First-principles data

Zr2TaSiC4 (P3m1), (11-20) plane strained biaxially by -1.5% / r²SCAN / relative change in the (11-20) interplanar spacing: 1.482 %
WPt2Cu (P4/mmm), (100) plane strained biaxially by -1.5% / EAM (force field) / ΔE vs. the undeformed cell: 6.181 meV per atom / mean in-plane normal stress in the tension-positive convention: -4.516 GPa
TlZnRhI6 (P312), cell parameters taken from TlCdRhI6 / PET-MAD-S 1.6 (machine-learned potential) (remark: without LO-TO splitting) / highest Γ-point phonon frequency: 189 cm^-1
PbSi7C8 (F-43m) / HSE12 / calculated lowest direct bandgap: 2.560 eV